Calculated properties

Crystal, Method, Density [g/cm³], Number density [atoms/nm³], Mean coordination
amorphous GeSiS (atomic ratio Ge:Si:S = 18:10:72), a learned potential, 2.018, 31.20, 2.575